Simulation summary

Calculations on Zn3O4 (space group Fd-3m, cubic) (+2.4% biaxial strain parallel to (111)) with MACE-MPA-0 (machine-learned potential) yield an energy relative to the unstrained cell of 7.597 meV/atom and a mean in-plane stress, positive in tension of 4.432 GPa.